Formula & Space group & Method & Volume [Å^3/atom] \\
\hline
hexagonal TiZn & P-6m2 & AM05 & 15 \\